DFT results

* MgCdZnO3 in P3m1, -0.75% uniaxial strain along [1-100]: r²SCAN-L atomic volume 13 Å³ per atom
* Zr₂VN₃ in Amm2, with the lattice vectors of Nb₂VN₃: DFT (PBEsol) electrical resistivity at 300 K 36 uOhm cm
* TaIr in P4/mmm: DFT (r2SCAN) (remark: without LO-TO splitting) highest phonon wavenumber at q = 0 (without LO–TO splitting) 177 cm^-1
* Ta₃NbTi₂C₆ in P3m1: OFR2 atomic volume 11 Å³ per atom